Simulation summary

VNiGe (space group Pnma, #62)
functional: r²SCAN
enthalpy of formation: -0.40 eV/atom

SrIn2As2 (space group P63/mmc, #194)
functional: r²SCANh
enthalpy of formation: -0.83 eV/atom

IrVO5 (space group C2/c)
functional: r²SCANh
enthalpy of formation: -1.55 eV/atom

Li4RhIn (space group P21/m, #11)
functional: r²SCAN
enthalpy of formation: -0.26 eV/atom

CuGeSbSe (space group R3m)
functional: r²SCAN
enthalpy of formation: -0.13 eV/atom

ordered ZnSn0.5Si0.5P2 (space group I-4, #82)
functional: r²SCAN
enthalpy of formation: -0.33 eV/atom

Rb2HgSnTe4 (space group I-42m)
functional: r²SCAN+rVV10
enthalpy of formation: -0.70 eV/atom

Sn5S7 (space group C2/m)
functional: r²SCAN+rVV10
enthalpy of formation: -0.48 eV/atom

ilmenite-type ZnTiO3
functional: r²SCAN
enthalpy of formation: -2.65 eV/atom
experiment: formation enthalpy -309.1 kcal/mol, or -2.681 eV/atom (298 K)

columbite-type MgV2O6 (space group Pbcn, #60)
functional: HSE06
enthalpy of formation: -2.48 eV/atom
experiment: MgV2O6 (C2/m): formation enthalpy -2202 kJ/mol (298 K)

Ca2Ga3 (space group Cmcm, #63)
functional: r²SCAN
enthalpy of formation: -0.39 eV/atom

Y15Ge16VO56 (space group Cm, #8)
functional: r²SCAN
enthalpy of formation: -2.81 eV/atom